Simulation summary

With optB86b-vdW, we obtain for the thallium rubidium bismuth sulfide TlRbBi2S4 in C2 a mean electron effective mass of 0.45 m_e.
With DFT (PBEsol), we obtain for AgRbBi2S4 in C2 a mean electron effective mass of 0.29 m_e.